{"compound": "SrPdP", "space_group": "No. 38", "method": "DFT-PBEsol", "bulk modulus [GPa]": 83}
{"compound": "Ba2MgAl3Ge4", "space_group": "No. 21", "system": "Ga replacing Al (5-fold site), 1/9 substitution", "method": "DFT-r2SCAN", "lattice constant a [Å]": 6.729, "lattice constant b [Å]": 6.742, "lattice constant c [Å]": 10.30, "mean distance from the doped site to its 5 nearest neighbours [Å]": 2.672, "change in volume per atom [%]": 0.030}
{"compound": "In4PAsSb2", "space_group": "No. 121", "system": "Mg replacing In, 1/16 substitution", "method": "DFT-HSE06", "remark": "doubtful: it includes the strain energy of another functional's geometry", "substitution energy [eV]": 0.20}
{"compound": "CaPtAs", "space_group": "P-6m2", "system": "(11-20) surface, 6.3 Å film", "method": "DFT-HSE06", "density of states within about 0.2 eV of the Fermi level [states/eV per atom]": 0.203}